Simulation summary

Crystal  Symmetry  Case  Method  Remark  Result
Li3Ag2AuAt6  P31m  -  PET-MAD-S 1.6 (machine-learned potential)  -  bulk modulus K 19 GPa
Hf3NbAl2  C2/m  -  DFT (r2SCAN)  -  electronic density of states near the Fermi level (within about 0.4 eV) 0.756 states/eV per atom
InGaAl2N4  P-42m  -  PBEsol on HSE06 bands + SOC  -  orientation-averaged electron mobility at room temperature 1049 cm²/Vs; 300 K electron mobility parallel to the basal plane 1084 cm²/Vs; electron mobility along the c axis at room temperature 979.4 cm²/Vs; hole mobility μ_h at room temperature (averaged over directions) 46.74 cm²/Vs; hole mobility in the ab plane at room temperature 48.48 cm²/Vs; 300 K hole mobility along the crystallographic c axis 43.27 cm²/Vs
Ga2PSb  R3m  -2.4% uniaxial strain along [0001]  DFT-PBEsol  -  cell volume per atom 24 Å3/atom
Ni6Au3Zn2Cu  C2/m  -  DFT (LDA)  -  electronic density of states near the Fermi level (within about 0.4 eV) 1.237 states/eV per atom; highest spin magnetic moment among all atomic sites 0.000 μ_B
Sr3Li2Mg2P4  P-3m1  -  PET-OMAD-S (machine-learned potential)  without LO-TO splitting  top zone-centre optical mode 419 cm-1
Y2Ti3MnAl4C2  Fmmm  -  r2SCAN+rVV10  not the ground state  formation energy per atom -0.4 eV atom⁻¹
Ba2SrMoO6  Fm-3m  -  PET-MAD-S 1.6+D3(BJ) (machine-learned potential)  -  bulk modulus K 41 GPa